[PBEsol] ordered Ta₀.₅Nb₀.₅VO₅ (P4, no. 75), +2.25% shear deformation between [100] and [001]: mean NN distance = 1.738 Å, smallest first-neighbour distance of tantalum = 1.834 Å, longest Ta–X distance (X = first-shell neighbor) = 2.169 Å
[LDA] SnGeSb₂Te₅ (Cm, no. 8), (010) plane strained biaxially by -1%: energy relative to the unstrained structure = 1.855 meV/atom, ⟨σ∥⟩ (tension positive) = -0.995 GPa
[r2SCAN] Ag₇LiO₄ (R3̄m, no. 166): average volume per atom = 17.1 Å3/atom
[PBEsol] Al5N4As (I-4): me* = 0.33 m_0